Calculated properties

amorphous Ga-Zn-O with Ga:Zn = 1:2, O atom (bonded to 2 Ga and 1 Zn; to 2 Ga and 2 Zn without the defect; 3.00 Å from the defect) at interstitial H (charge -1; as H on metal; nearest metals Zn at 1.6 Å, Zn at 2.0 Å, Zn at 2.4 Å, Ga at 2.5 Å and Ga at 2.9 Å) | r²SCAN (remark: such values missed their lab check; a learned potential made the glass; usually not the lowest form at this charge; includes a lasting rearrangement of the glass) | ¹⁷O quadrupole coupling constant (C_Q) 5.00 MHz | asymmetry parameter of the nuclear quadrupole interaction 0.37
amorphous In-Zn oxide (In:Zn = 5:1), O atom (bonded to 4 In at 2.14 to 2.43 Å), defect-free, quenched sample 7 | r²SCAN (remark: such values missed their lab check; a learned potential made the glass) | ¹⁷O quadrupole coupling constant (C_Q) -2.69 MHz | asymmetry parameter of the nuclear quadrupole interaction 0.76
amorphous In-Zn-O with In:Zn = 1:1, O atom (bonded to 4 In; 3.80 Å from the defect) at interstitial H (charge +1; as a hydroxyl; nearest metals Zn at 2.5 Å, In at 2.6 Å, In at 2.6 Å, In at 2.7 Å and In at 3.1 Å) | LAK on r2SCAN geometries (remark: such values missed their lab check; a learned potential made the glass; includes a lasting rearrangement of the glass) | ¹⁷O quadrupole coupling constant (C_Q) 2.28 MHz
a-InGaZnO (In:Ga:Zn = 2:3:1), O atom (bonded to 1 In, 1 Ga and 1 Zn; 2.90 Å from the defect) at interstitial H (charge +1; as a hydroxyl; nearest metals Ga at 2.5 Å, Zn at 2.6 Å, Zn at 2.8 Å, In at 2.9 Å and In at 2.9 Å) | r²SCAN (remark: such values missed their lab check; a learned potential made the glass) | ¹⁷O quadrupole coupling constant (C_Q) 4.05 MHz | asymmetry parameter of the nuclear quadrupole interaction 0.42
amorphous In-Ga oxide (In:Ga = 1:5), O atom (bonded to 1 In and 2 Ga; 3.13 Å from the defect) at interstitial H (charge +1; as a hydroxyl; nearest metals Ga at 2.5 Å, Ga at 2.6 Å, In at 2.7 Å, Ga at 3.2 Å and Ga at 3.4 Å) | r²SCAN (remark: such values missed their lab check; a learned potential made the glass; includes a lasting rearrangement of the glass) | ¹⁷O quadrupole coupling constant (C_Q) 6.49 MHz | asymmetry parameter of the nuclear quadrupole interaction 0.32
a-InGaZnO (In:Ga:Zn = 1:4:1), O atom (bonded to 1 In, 2 Ga and 1 Zn; 3.45 Å from the defect) at interstitial H (charge +1; as a hydroxyl; nearest metals Ga at 2.4 Å, In at 2.7 Å, Ga at 3.0 Å, Zn at 3.1 Å and Ga at 3.4 Å) | r²SCAN (remark: such values missed their lab check; a learned potential made the glass; the sign means little, as η is near 1) | ¹⁷O quadrupole coupling constant (C_Q) 2.04 MHz | asymmetry parameter of the nuclear quadrupole interaction 0.96
amorphous Ga2O3 (a-Ga2O3), O atom (bonded to 3 Ga at 1.87 to 1.91 Å) (the lower in coupling of 2 such), quenched structure 7, no defects | r²SCAN (remark: such values missed their lab check; a learned potential made the glass) | ¹⁷O quadrupole coupling constant (C_Q) 6.27 MHz | asymmetry parameter of the nuclear quadrupole interaction 0.43
amorphous In-Zn-O with In:Zn = 2:1, O atom (bonded to 3 In; 2.62 Å from the defect) at interstitial H (charge +1; as a hydroxyl; nearest metals Zn at 2.4 Å, In at 2.8 Å, In at 2.8 Å, In at 2.9 Å and In at 3.2 Å) | HSE06 on r2SCAN geometries (remark: such values missed their lab check; a learned potential made the glass) | ¹⁷O quadrupole coupling constant (C_Q) 4.35 MHz
a-InGaZnO (In:Ga:Zn = 3:1:1), O atom (bonded to 2 In, 1 Ga and 1 Zn at 1.89 to 2.28 Å), quenched structure 7, no defects | r²SCAN (remark: such values missed their lab check; a learned potential made the glass) | ¹⁷O quadrupole coupling constant (C_Q) 2.25 MHz | asymmetry parameter of the nuclear quadrupole interaction 0.81
amorphous In-Ga-O with In:Ga = 3:1, O atom (bonded to 3 In and 1 Ga; 3.68 Å from the defect) at an O vacancy (charge +2; the missing O was bonded to 3 In and 1 Ga; nearest metals In at 2.1 Å, Ga at 2.4 Å, In at 2.5 Å, In at 2.7 Å and Ga at 3.3 Å) | LAK on r2SCAN geometries (remark: such values missed their lab check; a learned potential made the glass) | ¹⁷O quadrupole coupling constant (C_Q) 2.00 MHz
amorphous InGaZnO4 cooled from the melt at 3 K/ps, O atom (bonded to 3 In and 1 Zn; 3.48 Å from the defect) at an O vacancy with one H 2.3 Å away (charge -1; as H on metal; the missing O was bonded to 2 In and 1 Ga; the metals nearest to the vacant site are Ga at 1.4 Å, In at 1.8 Å, In at 2.2 Å, Ga at 3.3 Å and Zn at 3.5 Å) | r²SCAN (remark: such values missed their lab check; a learned potential made the glass; metals trap two of the electrons, and in HSE06 such forms are almost never as stable as charge +1) | ¹⁷O quadrupole coupling constant (C_Q) -2.35 MHz | asymmetry parameter of the nuclear quadrupole interaction 0.73
amorphous Ga-Zn-O with Ga:Zn = 5:1, O atom (bonded to 2 Ga; 2.83 Å from the defect) at interstitial H (charge -1; as H on metal; nearest metals Ga at 1.5 Å, Ga at 2.7 Å, Ga at 2.8 Å, Ga at 3.2 Å and Zn at 3.4 Å) | r²SCAN (remark: such values missed their lab check; a learned potential made the glass; usually not the lowest form at this charge) | ¹⁷O quadrupole coupling constant (C_Q) 5.21 MHz | asymmetry parameter of the nuclear quadrupole interaction 0.65
amorphous In-Ga-Zn oxide (In:Ga:Zn = 3:2:1), O atom (bonded to 2 Ga and 1 Zn; 3.85 Å from the defect) at an O vacancy with one H 2.9 Å away (charge -1; as H on metal; the missing O was bonded to 1 In, 1 Ga and 2 Zn; the metals nearest to the vacant site are Ga at 1.7 Å, In at 1.9 Å, Zn at 2.2 Å, Zn at 2.3 Å and In at 3.6 Å) | HSE06 on r2SCAN geometries (remark: such values missed their lab check; a learned potential made the glass; it may ionize in a larger cell; metals trap two of the electrons, and in HSE06 such forms are almost never as stable as charge +1) | ¹⁷O quadrupole coupling constant (C_Q) 6.00 MHz
a-InGaZnO (In:Ga:Zn = 1:1:2), O atom (bonded to 1 Ga and 3 Zn at 1.91 to 2.07 Å), quenched structure 8, no defects | HSE06 on r2SCAN geometries (remark: such values missed their lab check; a learned potential made the glass; the sign means little, as η is near 1) | ¹⁷O quadrupole coupling constant (C_Q) -3.38 MHz
amorphous In-Ga-O with In:Ga = 1:1, O atom (bonded to 2 In and 1 Ga; 3.56 Å from the defect) at an O vacancy (charge +2; the missing O was bonded to 4 In; nearest metals In at 2.1 Å, In at 2.2 Å, In at 2.2 Å, In at 2.2 Å and Ga at 3.4 Å) | HSE06 on r2SCAN geometries (remark: such values missed their lab check; a learned potential made the glass) | ¹⁷O quadrupole coupling constant (C_Q) 6.48 MHz
amorphous Ga-Zn-O with Ga:Zn = 2:1, O atom (bonded to 2 Ga and 1 Zn; 3.91 Å from the defect) at an O vacancy holding one H (charge -1; as H on metal; the missing O was bonded to 3 Ga; nearest metals Ga at 1.5 Å, Ga at 1.7 Å, Ga at 2.1 Å, Zn at 3.6 Å and Ga at 3.6 Å) | HSE06 on r2SCAN geometries (remark: such values missed their lab check; a learned potential made the glass; metals trap two of the electrons) | ¹⁷O quadrupole coupling constant (C_Q) 5.24 MHz
amorphous Ga-Zn-O with Ga:Zn = 1:1, O atom (bonded to 3 Ga; 2.93 Å from the defect) at an O vacancy holding two H (charge 0; as two H on metals; the missing O was bonded to 2 Ga and 1 Zn; nearest metals Ga at 1.7 Å, Ga at 2.9 Å, Ga at 3.1 Å, Zn at 3.6 Å and Ga at 3.7 Å) | r²SCAN (remark: such values missed their lab check; a learned potential made the glass; includes a lasting rearrangement of the glass) | ¹⁷O quadrupole coupling constant (C_Q) 4.73 MHz | asymmetry parameter of the nuclear quadrupole interaction 0.45
a-InGaZnO (In:Ga:Zn = 2:1:3), O atom (bonded to 1 In, 1 Ga and 2 Zn; 3.38 Å from the defect) at an O vacancy (charge +2; the missing O was bonded to 1 Ga and 3 Zn; nearest metals Zn at 2.2 Å, Ga at 2.2 Å, Zn at 2.2 Å, Zn at 2.6 Å and Ga at 3.2 Å) | LAK on r2SCAN geometries (remark: such values missed their lab check; a learned potential made the glass; includes a lasting rearrangement of the glass; the sign means little, as η is near 1) | ¹⁷O quadrupole coupling constant (C_Q) -2.65 MHz
a-InGaZnO (In:Ga:Zn = 4:1:1), O atom (of a hydroxyl; neighbours In at 2.14 Å (which has 6 O), In at 2.21 Å (5 O); H at 0.985 Å; 0.99 Å from the defect) at interstitial H (charge -1; as a hydroxyl; nearest metals In at 2.6 Å, In at 2.7 Å, In at 2.7 Å, In at 3.0 Å and In at 3.1 Å) | HSE06 on r2SCAN geometries (remark: such values missed their lab check; a learned potential made the glass; it may ionize in a larger cell; metals trap two of the electrons, and in HSE06 such forms are almost never as stable as charge +1) | ¹⁷O quadrupole coupling constant (C_Q) -4.87 MHz | asymmetry parameter of the nuclear quadrupole interaction 0.76
amorphous In-Ga-O with In:Ga = 2:1, O atom (bonded to 3 In; 3.85 Å from the defect) at an O vacancy (charge +2; the missing O was bonded to 3 In; nearest metals In at 1.8 Å, In at 2.1 Å, In at 2.5 Å, In at 3.3 Å and Ga at 3.3 Å) | HSE06 on r2SCAN geometries (remark: such values missed their lab check; a learned potential made the glass; includes a lasting rearrangement of the glass) | ¹⁷O quadrupole coupling constant (C_Q) 6.10 MHz
amorphous In-Ga-O with In:Ga = 1:2, O atom (bonded to 1 In and 2 Ga; 3.33 Å from the defect) at an O vacancy (charge +2; the missing O was bonded to 2 In and 1 Ga; nearest metals Ga at 2.1 Å, In at 2.2 Å, In at 2.4 Å, Ga at 2.9 Å and Ga at 3.4 Å) | r²SCAN (remark: such values missed their lab check; a learned potential made the glass) | ¹⁷O quadrupole coupling constant (C_Q) 5.33 MHz | asymmetry parameter of the nuclear quadrupole interaction 0.76
amorphous In-Zn-O with In:Zn = 1:3, O atom (bonded to 4 Zn; 3.59 Å from the defect) at an O vacancy (charge 0; the missing O was bonded to 2 In and 2 Zn; nearest metals In at 1.5 Å, In at 2.0 Å, Zn at 2.5 Å, Zn at 2.9 Å and Zn at 3.0 Å) | r²SCAN (remark: such values missed their lab check; a learned potential made the glass; includes a lasting rearrangement of the glass) | ¹⁷O quadrupole coupling constant (C_Q) 1.95 MHz | asymmetry parameter of the nuclear quadrupole interaction 0.68
a-InGaZnO (In:Ga:Zn = 1:2:1), O atom (bonded to 3 Ga; 3.82 Å from the defect) at interstitial H (charge +1; as a hydroxyl; nearest metals Ga at 2.5 Å, Ga at 2.5 Å, Zn at 2.9 Å, In at 3.0 Å and In at 4.0 Å) | LAK on r2SCAN geometries (remark: such values missed their lab check; a learned potential made the glass; includes a lasting rearrangement of the glass) | ¹⁷O quadrupole coupling constant (C_Q) 5.23 MHz
a-InGaZnO (In:Ga:Zn = 1:1:4), O atom (bonded to 1 In, 1 Ga and 1 Zn; 3.29 Å from the defect) at an O vacancy (charge +2; the missing O was bonded to 1 Ga and 3 Zn; nearest metals Ga at 1.8 Å, Zn at 2.0 Å, Zn at 2.3 Å, Zn at 2.5 Å and Ga at 2.9 Å) | HSE06 on r2SCAN geometries (remark: such values missed their lab check; a learned potential made the glass) | ¹⁷O quadrupole coupling constant (C_Q) 4.61 MHz
amorphous Ga-Zn-O with Ga:Zn = 1:5, O atom (neighbours Ga at 1.83 Å (which has 4 O), Zn at 1.92 Å (4 O), Zn at 2.03 Å (4 O), Zn at 2.14 Å (3 O); 2.46 Å from the defect) at an O vacancy (charge 0; the missing O was bonded to 1 Ga and 2 Zn; nearest metals Zn at 1.6 Å, Zn at 1.6 Å, Ga at 2.4 Å, Zn at 2.7 Å and Zn at 2.8 Å) | HSE06 on r2SCAN geometries (remark: such values missed their lab check; a learned potential made the glass) | ¹⁷O quadrupole coupling constant (C_Q) -3.20 MHz | asymmetry parameter of the nuclear quadrupole interaction 0.31
amorphous In2O3 (a-In2O3), O atom (bonded to 3 In; 3.83 Å from the defect) at an O vacancy with one H 2.1 Å away (charge -1; as H on metal; the missing O was bonded to 3 In; the metals nearest to the vacant site are In at 1.6 Å, In at 1.8 Å, In at 2.1 Å, In at 3.6 Å and In at 3.8 Å) | HSE06 on r2SCAN geometries (remark: such values missed their lab check; a learned potential made the glass; it may ionize in a larger cell; metals trap two of the electrons, and in HSE06 such forms are almost never as stable as charge +1) | ¹⁷O quadrupole coupling constant (C_Q) 5.10 MHz
amorphous In-Zn-O with In:Zn = 1:2, O atom (bonded to 1 In and 3 Zn; 3.00 Å from the defect) at an O vacancy (charge +2; the missing O was bonded to 4 Zn; nearest metals Zn at 2.0 Å, Zn at 2.4 Å, Zn at 2.8 Å, Zn at 2.8 Å and Zn at 3.1 Å) | HSE06 on r2SCAN geometries (remark: such values missed their lab check; a learned potential made the glass; includes a lasting rearrangement of the glass) | ¹⁷O quadrupole coupling constant (C_Q) 2.39 MHz
amorphous In-Zn-O with In:Zn = 1:5, O atom (bonded to 1 In and 3 Zn; 3.55 Å from the defect) at interstitial H (charge -1; as H on metal; nearest metals Zn at 1.7 Å, In at 1.9 Å, In at 2.8 Å, Zn at 2.8 Å and Zn at 2.9 Å) | LAK on r2SCAN geometries (remark: such values missed their lab check; a learned potential made the glass; usually not the lowest form at this charge) | ¹⁷O quadrupole coupling constant (C_Q) 1.04 MHz
a-InGaZnO (In:Ga:Zn = 2:1:2), O atom (bonded to 3 In and 1 Zn; 3.13 Å from the defect) at interstitial H (charge -1; as a hydroxyl; nearest metals Zn at 2.6 Å, In at 2.6 Å, In at 2.9 Å, In at 2.9 Å and In at 3.0 Å) | LAK on r2SCAN geometries (remark: such values missed their lab check; a learned potential made the glass; it may ionize in a larger cell; metals trap two of the electrons, and in HSE06 such forms are almost never as stable as charge +1) | ¹⁷O quadrupole coupling constant (C_Q) 2.47 MHz
a-InGaZnO (In:Ga:Zn = 2:1:1), O atom (bonded to 2 In and 2 Zn; 2.49 Å from the defect) at an O vacancy with one H 2.6 Å away (charge -1; as H on metal; the missing O was bonded to 1 In, 1 Ga and 2 Zn; the metals nearest to the vacant site are Ga at 1.6 Å, In at 1.7 Å, Zn at 2.2 Å, Zn at 2.3 Å and Zn at 3.6 Å) | LAK on r2SCAN geometries (remark: such values missed their lab check; a learned potential made the glass; metals trap two of the electrons, and in HSE06 such forms are almost never as stable as charge +1) | ¹⁷O quadrupole coupling constant (C_Q) 2.77 MHz
a-InGaZnO (In:Ga:Zn = 5:1:6), O atom (bonded to 1 In and 2 Zn; to 1 In and 3 Zn without the defect; 2.52 Å from the defect) at an O vacancy (charge +2; the missing O was bonded to 2 In and 1 Ga; nearest metals Ga at 1.8 Å, In at 2.4 Å, In at 2.6 Å, Zn at 3.2 Å and In at 3.5 Å) | LAK on r2SCAN geometries (remark: such values missed their lab check; a learned potential made the glass; the sign means little, as η is near 1) | ¹⁷O quadrupole coupling constant (C_Q) 4.56 MHz